Simulation summary

Calculations on the reaction Mo(CO)6 → Mo(CO)5* + CO on (101)-oriented α-cristobalite SiO2 with surface Si–H species at an areal density of 4.9 nm⁻² (1.63 nm² surface unit cell) with rev-vdW-DF2//r²SCAN+rVV10 (remark: not checked against measurements) yield a ΔE, separated reactants → adsorbed products of 0.94 eV, an overall energy change of reaction from isolated reactants to isolated products of 1.04 eV and a by-product desorption energy of 0.11 eV.
With transition-state theory on optB88-vdW//r²SCAN+rVV10 (no better than guessing on published processes), we obtain for the initial uptake of tricarbonyl(2,3-dimethylbutadiene)ruthenium with no inhibitor on clean Ru(0001) relative to clean a-HfO2 (precursor gas at 10 Pa) (remark: r2SCAN+rVV10 missed its lab check on sticking probabilities; first steps on ideal surfaces, not a film's selectivity; one patch of a glass that a learned potential made; the limits are for a further step that takes 1 s or no time; this approach missed its lab check on selectivity; uptake on Ru(0001) may be too high) a lower limit of log10 of the uptake rate on ruthenium (0001) over that on bare HfO2 at 150 °C of 0.1, a lower limit of log10 of the uptake rate on ruthenium (0001) over that on bare HfO2 at 250 °C of 1.0, a lower limit of log10 of the uptake rate on ruthenium (0001) over that on bare HfO2 at 350 °C of 1.9, an upper-bound log10 uptake-rate ratio, Ru(0001) to bare HfO2, at 150 °C of 5.5, an upper-bound log10 uptake-rate ratio, Ru(0001) to bare HfO2, at 250 °C of 7.1 and an upper-bound log10 uptake-rate ratio, Ru(0001) to bare HfO2, at 350 °C of 7.0.
With r²SCAN+rVV10, we obtain for the reaction C6H12BO3* + H* → C6H13BO3 at a full inhibitor layer of pinacolborane (bound by HBpin + H* → BC6H12O2* + H2; 2.7 per nm²) on amorphous Al2O3 with 7.2 OH/nm² (1.11 nm² surface unit cell) (remark: one patch of a glass that a learned potential made; the slab has a lower form) a dTS(H–O) of the bond formed in the reaction of 1.07 angstrom, a dTS(O–H) of the bond cleaved in the reaction of 1.43 angstrom, a dTS(O–Al) of the bond cleaved in the reaction of 2.08 angstrom, a TS imaginary frequency (lower bound) of 353 cm-1 and a zero-point energy (ZPE) correction to the activation barrier of -0.12 eV.
With r²SCAN+rVV10, we obtain for tricarbonyl(trimethylenemethane)ruthenium adsorbed on ruthenium (0001) with 100% of its fcc hollows filled by adsorbed H (1.01 nm² surface unit cell) a dipole moment change per cell upon adsorption (positive end outward = positive) of 0.11 e Å, a work function change upon adsorption of -0.19 eV, a ΔE_ZPE of adsorption of 0.01 eV and a ΔS_ads (harmonic, 250 °C, 1 bar) of -169 J/(mol K).